Simulation summary

Formula & Space group & Case & Method & Calculated electronic band gap [eV] \\
\hline
trigonal GaAlAs₂ & No. 156 & - & GW (G0W0 from PBE) & 1.52 \\
orthorhombic KLiAu₂S₂ & No. 38 & +1.6% biaxial strain in the (001) plane & GW (G0W0 from PBE) & 2.90 \\